Calculations on HfTiNb2N4 in Pmm2 with PW91 (remark: doubtful: it includes the strain energy of another functional's geometry) yield a formation energy from the elements of -1.41 eV atom⁻¹.

Calculations on ZrTiC2 in Pmmn with DFT (PBE) yield an atomic volume of 11.6 Å3/atom.